Calculated properties

DFT-r2SCAN predicts that VMoRhPt (Pmmm) has a vanadium 3d occupation number per atom of 3.8, a centre of gravity of the occupied V 3d states with respect to the Fermi energy of -1.94 eV, a molybdenum 4d occupation number per atom of 5.2, a centre of gravity of the occupied Mo 4d states with respect to the Fermi energy of -2.77 eV, a rhodium 4d occupation number per atom of 8.2 and a centre of gravity of the occupied Rh 4d states with respect to the Fermi energy of -3.24 eV.